Simulation summary

Formula & System & Theory & Remark & Result \\
\hline
bare Ru(0001) slab & reaction Ru(tmm)(CO)3 → C7H5O3Ru* + H* (by C-H scission; Ru(tmm)(CO)3 = tricarbonyl(trimethylenemethane)ruthenium) at a full inhibitor layer of hexafluoroacetylacetone (enol) (bound by Hhfac → C5HO2F6* + ½ H2; 2.5 per nm²), in-plane cell area 1.57 nm², pressure of the gas 10 Pa & transition-state theory on r2SCAN+rVV10 & not checked against measurements; the inhibitors move aside, over an unknown barrier; with estimated vibrations & Arrhenius activation energy of the reaction from the adsorbed state at 250 °C 1.35 eV; log₁₀ of the Arrhenius prefactor for the surface reaction starting from the adsorbed state, in s⁻¹, at 250 °C 12.5; log10 k$_{fwd}$ (k$_{fwd}$ in s⁻¹, adsorbed reactant) at 250 °C -0.5; log10 of the rate constant of the reverse reaction in s⁻¹ at 250 °C 7.3; log10 of the reaction probability at 250 °C -14.4 \\
TiN(100) (clean surface) & reaction Mo(CO)6 → Mo(CO)5* + CO* at a full inhibitor layer of iodoethane (bound by EtI → C2H5* + I*; 1.7 per nm²), in-plane cell area 1.78 nm², pressure of the gas 10 Pa & transition-state theory on rev-vdW-DF2//r2SCAN+rVV10 & not checked against measurements; its electronic state is in doubt; the inhibitors move aside, over an unknown barrier; with estimated vibrations & Arrhenius activation energy of the reaction from the adsorbed state at 250 °C 1.04 eV; log10 k$_{fwd}$ (k$_{fwd}$ in s⁻¹, adsorbed reactant) at 250 °C 3.1; log10 of the rate constant of the reverse reaction in s⁻¹ at 250 °C 5.9; log10(r$_{fwd}$ / s⁻¹) per site at 250 °C, reverse reaction neglected -1.5 \\
amorphous Si3N4 with 4.3 NH2 and 4.3 NH per nm², carrying the product of N-H* + Ru(EtCp)(NC4H4) → N-Ru(EtCp)* + pyrrole & reaction Ru(EtCp)* + H2 → RuH(EtCp)* + H* (with that H on an atom that held the fragment), in-plane cell area 1.16 nm², pressure of the gas 10 Pa & transition-state theory on rev-vdW-DF2//r2SCAN+rVV10 & not checked against measurements; a higher saddle may lie on the way; a lower path may exist; its edge-sharing tetrahedra may be unusually reactive; one patch of a glass that a learned potential made; the precursor's own reaction is doubtful; the slab has a lower form & Arrhenius activation energy of the reaction from the adsorbed state at 250 °C 0.98 eV; log10 k$_{fwd}$ (k$_{fwd}$ in s⁻¹, adsorbed reactant) at 250 °C 1.0; log10 of the rate constant of the reverse reaction in s⁻¹ at 250 °C 4.4; log10(r$_{fwd}$ / s⁻¹) per site at 250 °C, reverse reaction neglected -6.6 \\
bare amorphous HfO2 & reaction Hf(NMe2)4 → Hf(NMe2)3* + NMe2* (Hf(NMe2)4 = tetrakis(dimethylamido)hafnium) at a full inhibitor layer of aniline (bound by aniline → C6H6N* + H*; 1.7 per nm²), less one molecule per cell,, 1.19 nm² cell, gas at 10 Pa & transition-state theory on optB88-vdW//r2SCAN+rVV10 & not checked against measurements; from a constrained structure, not a true saddle; one patch of a glass that a learned potential made; the constraint may raise the top; the reference layer relaxed to a lower form; with estimated vibrations & Arrhenius activation energy of the reaction from the adsorbed state at 250 °C 0.91 eV; log10 k$_{fwd}$ (k$_{fwd}$ in s⁻¹, adsorbed reactant) at 250 °C 4.4; log10 of the reaction probability at 250 °C 0.0 \\
bare amorphous Al$_{2}$O$_{3}$ substrate & reaction Ru(tmm)(CO)3 → Ru(tmm)(CO)2* + CO (Ru(tmm)(CO)3 = tricarbonyl(trimethylenemethane)ruthenium) at a full inhibitor layer of (dimethylamino)trimethylsilane (bound by SiMe3(NMe2) → SiC4H12N* + CH3*; 0.9 per nm²), in-plane cell area 1.11 nm², pressure of the gas 10 Pa & transition-state theory on optB88-vdW//r2SCAN+rVV10 & not checked against measurements; an unconfirmed saddle; one patch of a glass that a learned potential made; with estimated vibrations & Arrhenius activation energy of the reaction from the adsorbed state at 250 °C 1.45 eV; log10 k$_{fwd}$ (k$_{fwd}$ in s⁻¹, adsorbed reactant) at 250 °C -1.1; log10 of the rate constant of the reverse reaction in s⁻¹ at 250 °C 11.6; log10 of the reaction probability at 250 °C -9.1 \\
bare Cu(110) slab & reaction MoCl5 → MoCl4* + Cl*, in-plane cell area 1.08 nm², pressure of the gas 10 Pa & transition-state theory on r2SCAN+rVV10 & this method missed its lab check on sticking probabilities; the saddle may be that of another motion & Arrhenius activation energy of the reaction from the adsorbed state at 250 °C 0.29 eV; log₁₀ of the Arrhenius prefactor for the surface reaction starting from the adsorbed state, in s⁻¹, at 250 °C 12.7; log10 k$_{fwd}$ (k$_{fwd}$ in s⁻¹, adsorbed reactant) at 250 °C 9.9; log10 of the rate constant of the reverse reaction in s⁻¹ at 250 °C 2.4; log10 of the reaction probability at 250 °C 0.0 \\
fully H-covered 4H-SiC(0001) with one adatom on each top Si site & reaction Si-H* + MoF6 → Si-F* + MoHF5, in-plane cell area 0.98 nm², pressure of the gas 10 Pa & transition-state theory on rev-vdW-DF2//r2SCAN+rVV10 & this method missed its lab check on sticking probabilities; an electron probably moves on adsorption; on the hexagonally stacked one of this polytype's two terraces & Arrhenius activation energy of the reaction from the adsorbed state at 250 °C 1.35 eV; log10 k$_{fwd}$ (k$_{fwd}$ in s⁻¹, adsorbed reactant) at 250 °C -1.8 \\
hydroxylated monoclinic ZrO2(-111), with 4.5 bridging OH per nm², carrying the product of Ru(dmbd)(CO)3 → Ru(dmbd)(CO)2* + CO & reaction Ru(dmbd)(CO)2* + H2 → Ru(dmbd)(CO)2(H2) (which leaves the surface), 1.33 nm² cell, gas at 10 Pa & transition-state theory on ωB97M-V//r2SCAN+rVV10 & not checked against measurements & Arrhenius activation energy of the reaction from the adsorbed state at 250 °C 0.76 eV; log10 k$_{fwd}$ (k$_{fwd}$ in s⁻¹, adsorbed reactant) at 250 °C 6.4; log10 of the rate constant of the reverse reaction in s⁻¹ at 250 °C 8.8; −k$_{B}$ d ln k$_{des}$/d(1/T) of the gaseous product at 250 °C 0.58 eV; log10 of the first-order rate constant for desorption of the gaseous product in s⁻¹ at 250 °C 12.1; log10 of the reaction probability at 250 °C -6.4 \\